Calculations on Al at the [1-210](10-12) STGB in hcp Ru (tilt axis [1-210], boundary plane (10-12)) (site of lowest segregation energy, one solute atom per 0.69 nm²) with r2SCAN yield a shortest Al-Ru distance from the solute of 2.54 Å, a Bader charge of the Al solute of 2.12 e and a Voronoi volume of the Al solute of 13.0 Å³.